crystal & system & functional & remark & result \\
\hline
O vacancy with added H and OH near the interface of Si4O5N2 on Si(001) & 0.3 Å into the amorphous Si4O5N2 from interface 1 & DFT (r2SCAN) & one site in one model; a lower structure may be missing; its depth differs with its charge; not checked against measurements & ΔE$_{pass}$ vs. H$_{2}$ and O$_{2}$ molecules, Fermi level at the Si midgap (exothermic < 0) -4.14 eV; passivation reaction energy (negative if exothermic) from H2O (Fermi level at mid-gap of Si) -1.66 eV \\
regular Si-Si bond with added H and OH near the interface of SiO2 on Si0.75Ge0.25(001) strained to Si & 1.6 Å into the Si0.75Ge0.25 from interface 1 & HISS & one site in one model; a lower structure may be missing; its depth differs with its charge; not checked against measurements & passivation reaction energy (negative = exothermic) with H$_{2}$ and O$_{2}$ molecules as reservoirs, E$_{F}$ at mid-gap of Si$_{0.75}$Ge$_{0.25}$ -2.97 eV; passivation reaction energy (negative if exothermic) from H2O (Fermi level at mid-gap of Si0.75Ge0.25) -0.21 eV \\